1. amorphous SiO2 with 4.1 OH per nm², etch step (*O)3Si(OH) + HF(g) + HF(g) → (*O)2SiF(OH) + *OH + HF(g) (HF breaking the Si-O back bond, with a second HF as the proton's relay), at a site where one Si atom starts bonded to O at 1.59, O at 1.61, O at 1.64, O at 1.65 Å, 1.45 nm² cell: ωB97M-V//r2SCAN+rVV10 (remark: not checked against measurements; one patch of a glass that a learned potential made; one site of one small amorphous model; the surface is metastable, as it has a lower form) co-adsorption energy of both molecules before reaction (negative if bound) -1.27 eV
2. β-Si3N4(0001) with surface group densities of 6.0 nm⁻² for NH2 and 6.0 nm⁻² for NH, etch step (*N)SiF3 + HF(g) + MeOH(g) → *NH + CH3OH(g) + SiF4(g) (HF breaking the last Si-N back bond, with MeOH as the proton's relay; once the site has reacted with 2 HF; the site also has a dative bond), 1.50 nm² slab model: RPBE//r2SCAN+rVV10 (remark: not checked against measurements; the reference surface relaxed to a lower form) co-adsorption energy of the two reactant molecules (negative if bound) -0.38 eV, net energy change from isolated reactants to isolated products -1.06 eV